Computed values

Within r²SCAN, orthorhombic La3Zn2Si2 [Immm] is found to have a bulk modulus of 66 GPa.